* interstitial C near the interface of SiO2 on the polar faces of 4H-SiC, 2.1 Å into the amorphous SiO2 from interface 1, the Si face, (0001), of 4H-SiC against SiO2, bonded to 1 O at charge +2, bonded to 1 H + 1 O + 1 Si at charge -1: HISS (remark: one site in one model; its rebonding leaves an atom further out short of a bond; the defect moves or rebonds away from this site; its depth differs with its charge; the same calculation in HSE06 missed its lab check) defect effective U parameter centered on charge state +1 -1.17 eV